Calculated properties

- Pr2Ti2O5S2 [I4/mmm]: DFT-r2SCAN electron density of states mass 2.1 m_e, effective density of conduction states at 300 K 7.4e+19 per cm³, distance to the next conduction band 0.02 eV, hole mass 0.70 m_e, hole density of states mass 2.4 m_e, effective density of valence states at 300 K 9.3e+19 per cm³
- GaAmTeO6 [P-31c]: DFT-r2SCAN electron density of states mass 7.8 m_e, effective density of conduction states at 300 K 5.4e+20 per cm³, distance to the next conduction band of its spin 0.00 eV, distance to the conduction bottom of the other spin 1.27 eV, hole mass 8.3 m_e, hole density of states mass 11 m_e
- CaAuF6 [P-1, #2]: DFT-r2SCAN electron density of states mass 14 m_e, effective density of conduction states at 300 K 1.3e+21 per cm³, distance to the next conduction band of its spin 0.40 eV, hole mass 2.6 m_e, hole density of states mass 11 m_e, effective density of valence states at 300 K 8.6e+20 per cm³
- Ba2CaRhO6 [Fm-3m, #225]: DFT-r2SCAN electron density of states mass 1.1 m_e, effective density of conduction states at 300 K 3.1e+19 per cm³, distance to the next conduction band of its spin 0.45 eV, hole mass 2.4 m_e, hole density of states mass 4.0 m_e, effective density of valence states at 300 K 2e+20 per cm³
- C2H7O8PSr [P21/c]: r2SCAN+rVV10 electron density of states mass 9.6 m_e, effective density of conduction states at 300 K 7.5e+20 per cm³, distance to the next conduction band 0.00 eV, hole mass 7.1 m_e, hole density of states mass 7.6 m_e, effective density of valence states at 300 K 5.2e+20 per cm³
- K3Ce2PuTe6 [C2/m, #12]: r2SCAN+rVV10 electron density of states mass 15 m_e, effective density of conduction states at 300 K 1.4e+21 per cm³, distance to the next conduction band of its spin 0.00 eV, distance to the conduction bottom of the other spin 0.87 eV, hole density of states mass 17 m_e, effective density of valence states at 300 K 1.8e+21 per cm³
- PbNiCr2O8 [P-3m1, #164]: r2SCAN+U electron density of states mass 5.4 m_e, effective density of conduction states at 300 K 3.1e+20 per cm³, distance to the next conduction band of its spin 0.00 eV, distance to the conduction bottom of the other spin 0.01 eV, hole mass 5.0 m_e, hole density of states mass 7.9 m_e
- Rb2Pb2Te2Se [C2/m, #12]: r2SCAN+rVV10 electron density of states mass 0.98 m_e, effective density of conduction states at 300 K 2.4e+19 per cm³, distance to the next conduction band 0.23 eV, hole mass 0.52 m_e, hole density of states mass 1.2 m_e, effective density of valence states at 300 K 3.2e+19 per cm³